Simulation summary

* dissociation of adsorbed cyclo[C(C(C)(CH3))CHCHC(CH2)CHCH] into cyclo[C(C(C)(CH2))CHCHC(CH2)CHCH]* and H* on Ru(0001): r2SCAN+rVV10//rev-vdW-DF2 (remark: not checked against measurements) surface reaction energy ΔE, each adsorbate in its own cell 0.02 eV
* methyl-terminated amorphous SiO2 with residual OH (2.8 Si-CH3 and 1.4 OH per nm²), a model of SiOCH, reaction Co(CO)3(NO) → Co(CO)2(NO)* + CO, 1.45 nm² periodic slab, gas held at 10 Pa: transition-state theory on rev-vdW-DF2//r2SCAN+rVV10 (remark: this method missed its lab check on sticking probabilities; one patch of a glass that a learned potential made; the slab may have a lower form) log10 of the site-normalized net reaction rate in s⁻¹ at 150 °C, with competing channels neglected -12.5, log10 of the site-normalized net reaction rate in s⁻¹ at 250 °C, with competing channels neglected -10.0, log10 of the site-normalized net reaction rate in s⁻¹ at 350 °C, with competing channels neglected -8.3, log10 of the site-normalized net reaction rate in s⁻¹ at 450 °C, with competing channels neglected -7.0
* OH-covered 4H-SiC (0001) face (one OH per topmost silicon atom), F atom (bonded to Hf; accepting an H bond from O; one of 3 alike) of intact adsorbed HfF4, adsorbed at an areal density of 1.02/nm²: r2SCAN+rVV10 (remark: an idealized termination) d(F–Hf) 1.97 Å, H···A contact length of the accepted hydrogen bond (D = O) 1.63 Å, vertical distance above the highest heavy atom of the adsorbate-free surface 1.9 Å
* Ir(111), with a quarter layer of O in fcc hollows (2×2), O atom (in C2H5O; bonded to C, and to Ir of the surface) of reacted Si(OEt)4 (split into C6H15O3Si (on Ir and O) and C2H5O (on Ir)), coverage 0.98 per nm²: r2SCAN ΔSCF on r2SCAN+rVV10 geometries (remark: not checked against measurements; other products may be lower) core-level O 1s binding-energy shift (relative to O bonded to C and Si in gaseous Si(OEt)4, after adding the adsorbate-free surface's work function) -2.29 eV, initial-state part of the O 1s shift (relative to O bonded to C and Si in gaseous Si(OEt)4, after adding the adsorbate-free surface's work function) 1.51 eV, final-state (screening) part of the O 1s shift (relative to O bonded to C and Si in gaseous Si(OEt)4, after adding the adsorbate-free surface's work function) -3.80 eV
* amorphous In-Ga-Zn-O (In:Ga:Zn = 1:1:2), O atom (bonded to 1 In, 1 Ga and 2 Zn at 1.92 to 2.19 Å), melt-quench model no. 1, without defects: HSE06 on r2SCAN geometries (remark: such values missed their lab check; a learned potential made the glass) ¹⁷O NMR quadrupolar coupling parameter C_Q 2.50 MHz
* a-HfO2 with a surface OH coverage of 6.7 per nm², reaction Ru(dmpd)2 → Ru(dmpd)* + dmpd* (Ru(dmpd)2 = bis(2,4-dimethylpentadienyl)ruthenium), 1.19 nm² periodic slab, gas held at 10 Pa: transition-state theory on optB88-vdW//r2SCAN+rVV10 (remark: r2SCAN+rVV10 missed its lab check on sticking probabilities; a lower path may exist; crowded by its periodic images; one patch of a glass that a learned potential made; other bonds change too; the product can fall back, so it assumes a further step that takes 1 s; the saddle may be that of another motion; with estimated vibrations) log10 of the site-normalized net reaction rate in s⁻¹ at 150 °C, with competing channels neglected -30.1, log10 of the site-normalized net reaction rate in s⁻¹ at 250 °C, with competing channels neglected -24.6, log10 of the site-normalized net reaction rate in s⁻¹ at 350 °C, with competing channels neglected -22.6, log10 of the site-normalized net reaction rate in s⁻¹ at 450 °C, with competing channels neglected -21.4
* reaction 11 Al(CH3CH(CH2)CH3)3(g) + 2 Rh(C2H4)2Cp(g) → Rh2Al9(s) + 2 AlCp(g) + 33 CH3C(CH2)CH3(g) + 4 C2H4(g) + 33/2 H2(g): ωB97M(2) with measured sublimation enthalpies and rev-vdW-DF2's formation energy of the solid (remark: the same calculation in ωB97M-V missed its lab check) ΔH_rxn(298 K) 19.19 eV
* Si–Si bond scission by OH⁻ in water for the silicon model cluster Si(OH)3–SiH3, 1 further explicit water, etchant at 1 mol/L, associative path: r2SCAN-D4/SMD//B3LYP-D4 (remark: this method missed its lab check; with so few waters the separated reactants lie too high, so the etchant seems too reactive) Gibbs free energy of activation ΔG‡ at 25 °C for the greatest climb from the reactants or any previously reached minimum 48.2 kJ mol⁻¹, log10 of the Eyring rate constant per bond (s⁻¹) at 25 °C and 1 M etchant 4.3